DFT results

lutetium manganese titanium oxide (Lu<sub>2</sub>MnTiO<sub>6</sub>) in P2<sub>1</sub>/c, monoclinic
functional: HSE06
calculated least direct gap: 3.16 eV

RbOH in Cmc21
functional: HSE06
calculated least direct gap: 5.32 eV
calculated band gap with spin-orbit coupling: 5.32 eV

PtP<sub>2</sub>O<sub>7</sub> in P2<sub>1</sub>/c, monoclinic
functional: HSE06
calculated least direct gap: 3.35 eV
calculated band gap with spin-orbit coupling: 3.41 eV
calculated least direct gap with spin-orbit coupling: 3.41 eV

MgCoTeO6 in P312
functional: r2SCAN+U
calculated least direct gap: 1.33 eV
calculated band gap with spin-orbit coupling: 1.33 eV

thallium iridium fluoride (Tl<sub>3</sub>IrF<sub>6</sub>) in Immm, orthorhombic
functional: HSE06
calculated least direct gap: 3.35 eV
calculated band gap with spin-orbit coupling: 2.75 eV
calculated least direct gap with spin-orbit coupling: 2.77 eV

Sr7Hf(BO3)6 in R-3
functional: GW (G0W0@r2SCAN)
calculated least direct gap: 7.34 eV
quasiparticle weight at valence top: 0.79
quasiparticle weight at conduction bottom: 0.86
calculated band gap with spin-orbit coupling: 7.31 eV
calculated least direct gap with spin-orbit coupling: 7.33 eV

Cs2Al2Sb2O7 in P-3m1
functional: GW (G0W0@r2SCAN)
calculated least direct gap: 6.07 eV
quasiparticle weight at valence top: 0.80
quasiparticle weight at conduction bottom: 0.84
calculated band gap with spin-orbit coupling: 5.99 eV
calculated least direct gap with spin-orbit coupling: 6.06 eV

(C<sub>6</sub>H<sub>8</sub>N<sub>2</sub>)(C<sub>6</sub>I<sub>2</sub>F<sub>4</sub>) in P-1, triclinic
functional: HSE06
calculated least direct gap: 3.93 eV
calculated band gap with spin-orbit coupling: 3.83 eV
calculated least direct gap with spin-orbit coupling: 3.86 eV